{"formula": "HfO2", "sg": "Pca21", "case": "interstitial H next to interstitial H", "xc": "HSE06", "remark": "shallow levels aren't counted", "highest stable charge [e]": 2, "lowest stable charge [e]": -2}
{"formula": "zincite (ZnO)", "case": "defect pair of a missing Zn atom and H at an interstitial site (v_{Zn}–Hᵢ)", "xc": "HSE06", "remark": "shallow levels aren't counted", "highest stable charge [e]": 1, "lowest stable charge [e]": -1}
{"formula": "diamond cubic Si", "sg": "No. 227", "case": "Co at an interstitial site (Coᵢ)", "xc": "HSE06", "remark": "shallow levels aren't counted", "highest stable charge [e]": 1, "lowest stable charge [e]": 0}
{"formula": "β-Ga2O3", "sg": "C2/m", "case": "C on O's site next to C on O's site", "xc": "HSE06", "remark": "C_O–C_O(+6) may not be converged; the host may rearrange around C_O–C_O(+6); shallow levels aren't counted", "highest stable charge [e]": 6}
{"formula": "wurtzite GaN", "sg": "P63mc", "case": "Fe on Ga's site next to interstitial H", "xc": "HSE06", "remark": "shallow levels aren't counted", "highest stable charge [e]": 1, "lowest stable charge [e]": 0}
{"formula": "zincblende SiC", "case": "defect pair of B substituting for C and N substituting for C (BC–NC)", "xc": "HSE06", "remark": "shallow levels aren't counted", "highest stable charge [e]": 1, "lowest stable charge [e]": 0}
{"formula": "diamond-cubic Ge", "case": "defect pair of substitutional Bi and substitutional C (BiGe–CGe)", "xc": "HSE06", "remark": "shallow levels aren't counted", "highest stable charge [e]": 1, "lowest stable charge [e]": -1}
{"formula": "low quartz (SiO₂)", "case": "defect pair of Zr substituting for Si and Zr substituting for Si (ZrSi–ZrSi)", "xc": "HSE06", "remark": "shallow levels aren't counted", "highest stable charge [e]": 1, "lowest stable charge [e]": -1}
{"formula": "Cu2O", "sg": "Pn-3m", "case": "Cl on O's site next to N on O's site", "xc": "HSE06", "remark": "Cl_O–N_O can rearrange into a lower defect; shallow levels aren't counted", "highest stable charge [e]": 1}
{"formula": "α-Al₂O₃", "case": "defect pair of C substituting for Al and Ca substituting for Al (CAl–CaAl)", "xc": "HSE06", "remark": "shallow levels aren't counted", "highest stable charge [e]": 3}
{"formula": "zincblende ZnS", "case": "defect pair of Al substituting for Zn and a missing S atom (AlZn–VS)", "xc": "HSE06", "remark": "shallow levels aren't counted", "highest stable charge [e]": 3, "lowest stable charge [e]": -1}
{"formula": "zinc-blende InP", "sg": "F-43m", "case": "P on In's site next to P on In's site", "xc": "HSE06", "remark": "shallow levels aren't counted", "highest stable charge [e]": 2, "lowest stable charge [e]": -2}
{"formula": "monoclinic ZrO₂", "sg": "No. 14", "case": "defect pair of Hf substituting for Zr and a missing Zr atom (HfZr–VZr)", "xc": "HSE06", "remark": "the host may rearrange around Hf_Zr–v_Zr(0); Hf_Zr–v_Zr can rearrange into a lower defect; shallow levels aren't counted", "highest stable charge [e]": 0}
{"formula": "cubic Y₂O₃", "case": "defect pair of Si substituting for Y and a missing O atom (SiY–VO)", "xc": "HSE06", "remark": "shallow levels aren't counted", "highest stable charge [e]": 3, "lowest stable charge [e]": -3}
{"formula": "wurtzite BeO", "case": "defect pair of B substituting for Be and F substituting for O (BBe–FO)", "xc": "HSE06", "remark": "B_Be–F_O can rearrange into a lower defect; shallow levels aren't counted", "highest stable charge [e]": 2}
{"formula": "beta-Si₃N₄", "case": "Mg substituting for Si (MgSi)", "xc": "HSE06", "remark": "shallow levels aren't counted", "highest stable charge [e]": 0, "lowest stable charge [e]": -2}
{"formula": "Si2N2O", "sg": "Cmc21", "case": "O on N's site next to a vacancy of N", "xc": "HSE06", "remark": "shallow levels aren't counted", "highest stable charge [e]": 2, "lowest stable charge [e]": -2}
{"formula": "bixbyite In₂O₃", "case": "defect pair of Si substituting for In and F at an interstitial site (Si_{In}–Fᵢ)", "xc": "HSE06", "remark": "the host may rearrange around Si_In–F_i(+1); Si_In–F_i can rearrange into a lower defect; shallow levels aren't counted", "highest stable charge [e]": 1}
{"formula": "zincblende GaP", "case": "defect pair of Mg substituting for Ga and Zn substituting for Ga (MgGa–ZnGa)", "xc": "HSE06", "remark": "shallow levels aren't counted", "highest stable charge [e]": -1, "lowest stable charge [e]": -2}
{"formula": "InGaZnO₄", "sg": "No. 10", "case": "defect pair of Hf substituting for In and a missing In atom (HfIn–VIn), chemically ordered alloy", "xc": "HSE06", "remark": "the host may rearrange around Hf_In–v_In(+1); Hf_In–v_In can rearrange into a lower defect; shallow levels aren't counted", "highest stable charge [e]": 1}
{"formula": "HfZrO₄", "sg": "No. 7", "case": "defect pair of La substituting for Hf and Ta substituting for Hf (LaHf–TaHf), chemically ordered alloy", "xc": "HSE06", "remark": "the host may rearrange around La_Hf–Ta_Hf(+2); shallow levels aren't counted", "highest stable charge [e]": 2}
{"formula": "rutile SnO₂", "case": "defect pair of F substituting for O and a missing O atom (FO–VO)", "xc": "HSE06", "remark": "shallow levels aren't counted", "highest stable charge [e]": 3, "lowest stable charge [e]": 1}
{"formula": "rutile GeO2", "sg": "P42/mnm", "case": "N on O's site next to Si on Ge's site", "xc": "HSE06", "remark": "N_O–Si_Ge(+5) may not be converged; shallow levels aren't counted", "highest stable charge [e]": 5}
{"formula": "wurtzite AlN", "sg": "P63mc", "case": "Zr on Al's site next to a vacancy of N", "xc": "HSE06", "remark": "shallow levels aren't counted", "highest stable charge [e]": 3, "lowest stable charge [e]": -2}
{"formula": "sphalerite ZnSe", "case": "H at an interstitial site (Hᵢ)", "xc": "HSE06", "remark": "shallow levels aren't counted", "highest stable charge [e]": 1, "lowest stable charge [e]": -1}
{"formula": "zinc-blende SiGe", "sg": "F-43m", "case": "Sn on Ge's site next to interstitial H, an ordered alloy", "xc": "HSE06", "remark": "Sn_Ge–H_i(+1) can rearrange into a lower defect; shallow levels aren't counted", "highest stable charge [e]": 1}
{"formula": "zinc-blende CdTe", "sg": "F-43m", "case": "As on Te's site next to P on Te's site", "xc": "HSE06", "remark": "shallow levels aren't counted", "highest stable charge [e]": 2, "lowest stable charge [e]": -2}
{"formula": "2H-WS₂", "sg": "No. 194", "case": "missing S atom (VS)", "xc": "HSE06", "remark": "shallow levels aren't counted", "highest stable charge [e]": 0, "lowest stable charge [e]": -1}
{"formula": "c-BAs", "case": "defect pair of Be substituting for B and H at an interstitial site (Be_{B}–Hᵢ)", "xc": "HSE06", "remark": "shallow levels aren't counted", "highest stable charge [e]": 0, "lowest stable charge [e]": -2}
{"formula": "MgO", "sg": "Fm-3m", "case": "N on O's site next to a vacancy of Mg", "xc": "HSE06", "remark": "N_O–v_Mg(+5) may not be converged; N_O–v_Mg can rearrange into a lower defect; shallow levels aren't counted", "highest stable charge [e]": 5}
{"formula": "cubic Sc₂O₃", "sg": "No. 206", "case": "defect pair of F substituting for O and F substituting for O (FO–FO)", "xc": "HSE06", "remark": "shallow levels aren't counted", "highest stable charge [e]": 2, "lowest stable charge [e]": -2}